Simulation summary

Task: estimate the optB86b-vdW result for a 5-layer stack of WSe2 in AbA CaC AbA BaB AcA stacking (registry given bottom first, anions in caps) (remark: not checked against measurements).
Answer: mean electrostatic potential at layer 2's atoms minus layer 1's (from the bottom) 57.2 mV, mean electrostatic potential at layer 3's atoms minus layer 2's (from the bottom) -48.6 mV, mean electrostatic potential at layer 4's atoms minus layer 3's (from the bottom) -1.7 mV and mean electrostatic potential at layer 5's atoms minus layer 4's (from the bottom) -57.7 mV

Q: What does r2SCAN+rVV10 give for a 5-layer stack of MoS2 in AbA BcB CaC AbA BaB stacking (sites lettered from the bottom, anions in capitals) (remark: not checked against measurements)?
A: The mean electrostatic potential at layer 2's atoms minus layer 1's (from the bottom) is -47.0 mV, the electron transfer upward from layer 1 to layer 2 is 1.69 ×10¹² cm⁻², the mean electrostatic potential at layer 3's atoms minus layer 2's (from the bottom) is -56.3 mV, the electron transfer upward from layer 2 to layer 3 is 1.77 ×10¹² cm⁻², the mean electrostatic potential at layer 4's atoms minus layer 3's (from the bottom) is -57.0 mV and the electron transfer upward from layer 3 to layer 4 is 1.78 ×10¹² cm⁻².

Q: What does optB86b-vdW give for a 4-monolayer-thick WS₂ nanosheet in an AbA-BcB-AbA-BaB arrangement (registry given bottom first, anions in caps) (remark: not checked against measurements)?
A: The mean electrostatic potential at layer 2's atoms minus layer 1's (from the bottom) is -48.9 mV, the mean electrostatic potential at layer 3's atoms minus layer 2's (from the bottom) is 56.4 mV and the mean electrostatic potential at layer 4's atoms minus layer 3's (from the bottom) is -7.4 mV.